First-principles data

F⁺ fragment ion production via e⁻ + CF3CHF → CF3CH + F⁺ + 2e⁻ in the gas phase, parent molecule: 1,2,2,2-tetrafluoroethyl radical
functional: CCSD(T)//ωB97X-D3(BJ)
remark: not checked against measurements
thermochemical threshold at 0 K: 22.45 eV

V_O near the interface of amorphous HfO2 deposited on monolayer WSe2, 2.0 Å into the amorphous HfO2 from interface 1, total charge +1, reaction: H in the O vacancy → the vacancy + H on a nearby anion
functional: HISS
remark: one path at one site in one model; not checked against measurements
ΔE‡ (forward): 2.90 eV
reverse barrier: 0.59 eV
ΔE = E_final − E_initial: 2.32 eV